{"compound": "Pm-3m TmIn3 (100)/F-43m LiAlSi (110) junction", "method": "r2SCAN+rVV10", "remark": "this method failed a lab check: work of separation", "separation work [J/m²]": 1.38}
{"compound": "P213 ZrOS(110) on Pnma LaInO3(001), fit 2", "method": "r2SCAN+rVV10 with HSE06 band edges", "Ev(film) - Ev(substrate) [eV]": 0.723, "Ec(film) - Ec(substrate) [eV]": -0.144}
{"compound": "I-4 ZnGa2Te4 (001)/I-42d AgGaSe2 (101) junction", "method": "r2SCAN+rVV10", "separation work [J/m²]": 0.728, "shortest nearest-neighbour distance across the interface [angstrom]": 2.49, "interface dipole (ID) [eV]": 0.0848}
{"compound": "Ti3In gate on Al2O3", "method": "DFT-r2SCAN", "remark": "a learned potential made the glass; this method failed a lab check: effective work function on HfO₂", "Φm,eff [eV]": 3.81}
{"compound": "F-43m ZnSe (110) grown on Fm-3m Li2S (110), fit 2", "method": "r2SCAN+rVV10 with HSE06 band edges", "Ev(film) - Ev(substrate) [eV]": 0.925, "Ec(film) - Ec(substrate) [eV]": -1.06}
{"compound": "bilayer VO(OH)2", "method": "r2SCAN+rVV10", "remark": "this method failed a lab check: normal stiffness", "out-of-plane interlayer stiffness [GPa/nm]": 259}
{"compound": "Fm-3m PbSe (100)/P42/mnm ZnF2 (100) junction", "method": "r2SCAN+rVV10", "separation work [J/m²]": 0.339, "shortest nearest-neighbour distance across the interface [angstrom]": 2.70, "interface dipole (ID) [eV]": -1.16}
{"compound": "GaPO4 (01−12)/Au (001) interface", "method": "r2SCAN+rVV10 with HSE06 band edges", "Ec − EF at the interface [eV]": 2.59}
{"compound": "Fm-3m NaBr (100)/C2/m Sb2AsS2 (20-1) junction", "method": "r2SCAN+rVV10", "separation work [J/m²]": 0.253, "shortest nearest-neighbour distance across the interface [angstrom]": 3.44, "interface dipole (ID) [eV]": 0.0554}
{"compound": "In0.5625Al0.4375As0.4375P0.5625/In0.5Al0.3125Ga0.1875As, pseudomorphic on InP(110)", "method": "HSE06+SOC", "Ec(second layer) - Ec(first layer) [eV]": -0.264, "Ev(first layer) - Ev(second layer) [eV]": -0.221, "theoretical energy gap of the first layer [eV]": 1.59, "theoretical energy gap of the second layer [eV]": 1.11}
{"compound": "P-3m1 La2O3(0001) on P63/mmc BN(0001)", "method": "r2SCAN+rVV10 with HSE06 band edges", "Ev(film) - Ev(substrate) [eV]": 0.313, "Ec(film) - Ec(substrate) [eV]": 0.0698}
{"compound": "P-3m1 CaMg2As2 (0001) grown on Fd-3m Si (110), fit 3", "method": "r2SCAN+rVV10 with HSE06 band edges", "Ev(film) - Ev(substrate) [eV]": -0.475, "Ec(film) - Ec(substrate) [eV]": 0.251}
{"compound": "Pb (100)–WSe2 monolayer interface", "method": "r2SCAN+rVV10 with HSE06 band edges", "remark": "this method failed a lab check: a barrier's change between two contacts, against spectra", "Ec − EF at the interface [eV]": 0.649, "EF − Ev at the interface [eV]": 1.10}
{"compound": "I-42m Cu2HgSiTe4 (110)/P212121 BaSiO3 (001) junction", "method": "r2SCAN+rVV10", "separation work [J/m²]": 0.458, "shortest nearest-neighbour distance across the interface [angstrom]": 1.91, "interface dipole (ID) [eV]": 1.56}
{"compound": "Pt(001) on Al2O3(100) (β-gallia structure)", "method": "r2SCAN+rVV10", "interfacial distance [angstrom]": 2.47}
{"compound": "P21/c SrNb2O6 (011) grown on R-3m Bi2Te2S (0001)", "method": "r2SCAN+rVV10 with HSE06 band edges", "Ev(film) - Ev(substrate) [eV]": -1.37, "Ec(film) - Ec(substrate) [eV]": 2.90}
{"compound": "Ni (111)–phosphorene monolayer interface", "method": "r2SCAN+rVV10", "remark": "the sheet didn't stay whole", "unrelaxed work of separation W_sep [J/m²]": 2.99, "interlayer distance [angstrom]": 1.81, "contact work function [eV]": 4.94, "change in E_vac after adding the 2D layer [eV]": -0.336}
{"compound": "Fm-3m TiN(100) on P4/nbm BaAl2Te4(100)", "method": "r2SCAN+rVV10 with HSE06 band edges", "remark": "this method failed a lab check: a barrier's change between two metals on one substrate", "Ec − EF at the interface [eV]": -0.128, "EF − Ev at the interface [eV]": 2.14}
{"compound": "IrNi7", "space_group": "Fm-3m, #225", "method": "DFT-r2SCAN", "misfit strain for the best symmetry-preserving match to Si(111) [%]": 11.4, "minimum matching area on Si(111) within 2% lattice mismatch [Å²]": 90, "epitaxial strain on Si(111) (best simple symmetry-preserving lattice match) [%]": 23.2, "in-plane strain for the best simple epitaxial match to the silicon (111) substrate [%]": 15.9}
{"compound": "KNbO3/La0.5Y0.5ScO3 on KNbO3(001)", "method": "a dielectric-dependent hybrid+SOC", "remark": "this method failed a lab check: barrier for electrons", "Ec(second layer) - Ec(first layer) [eV]": 3.23}
{"compound": "Ge1−xSnx (x = 0.125)/Si1−xGex (x = 0.96875), pseudomorphic on Ge0.9Sn0.1(001)", "method": "HSE06+SOC", "Ec(second layer) - Ec(first layer) [eV]": 0.183, "Ev(first layer) - Ev(second layer) [eV]": 0.0848, "theoretical energy gap of the first layer [eV]": 0.280, "theoretical energy gap of the second layer [eV]": 0.548}
{"compound": "F-43m CuBr (110)/Fd-3m Si (100) junction, fit 2", "method": "r2SCAN+rVV10", "shortest nearest-neighbour distance across the interface [angstrom]": 2.29}
{"compound": "Fd-3m LuRh2 (110)/Fd-3m La2Hf2O7 (110) junction", "method": "r2SCAN+rVV10", "shortest nearest-neighbour distance across the interface [angstrom]": 2.10, "interface dipole (ID) [eV]": 1.20}
{"compound": "P63/mmc Ti (0001) contact on P42/nmc HfO2 (100), fit 4", "method": "r2SCAN+rVV10 with HSE06 band edges", "remark": "this method failed a lab check: a barrier's change between two metals on one substrate", "Ec − EF at the interface [eV]": 1.07, "EF − Ev at the interface [eV]": 5.23}
{"compound": "P63/mmc Hf (0001) contact on R-3m NiBr2 (0001)", "method": "r2SCAN+rVV10 with HSE06 band edges", "remark": "this method failed a lab check: a barrier's change between two metals on one substrate", "Ec − EF at the interface [eV]": 1.00, "EF − Ev at the interface [eV]": 2.28}
{"compound": "I4/mmm TiAl3 (001)/C2/c Ba2ZnO3 (001) junction", "method": "r2SCAN+rVV10", "shortest nearest-neighbour distance across the interface [angstrom]": 1.82, "interface dipole (ID) [eV]": 2.58}
{"compound": "Pnma SrGd2O4 (001) grown on Fd-3m Si (111)", "method": "r2SCAN+rVV10 with HSE06 band edges", "remark": "4f levels left out", "Ev(film) - Ev(substrate) [eV]": -3.53, "Ec(film) - Ec(substrate) [eV]": 0.438}
{"compound": "Pnma YScO3 (100)/Fd-3m La2Zr2O7 (110) junction", "method": "r2SCAN+rVV10", "separation work [J/m²]": 1.15, "shortest nearest-neighbour distance across the interface [angstrom]": 2.15, "interface dipole (ID) [eV]": 0.154}
{"compound": "ScNi2In", "space_group": "Fm-3m", "method": "the RPA on formation and cohesion (on r2SCAN's orbitals)", "remark": "from fcc In", "random-phase-approximation (RPA) formation energy [eV per atom]": -0.46}
{"compound": "Os3Hf gate on HfO2", "method": "DFT-r2SCAN", "remark": "a learned potential made the glass; this method failed a lab check: effective work function on HfO₂", "Φm,eff [eV]": 3.99}
{"compound": "P-31c Ti3O (0001)/Fm-3m LaP (100) junction", "method": "r2SCAN+rVV10", "shortest nearest-neighbour distance across the interface [angstrom]": 2.46, "interface dipole (ID) [eV]": 1.37}
{"compound": "Fd-3m LiZn (100) contact on P63/mmc MgMoN2 (10-14), fit 2", "method": "r2SCAN+rVV10 with HSE06 band edges", "remark": "this method failed a lab check: a barrier's change between two metals on one substrate", "Ec − EF at the interface [eV]": 1.19, "EF − Ev at the interface [eV]": 0.0873}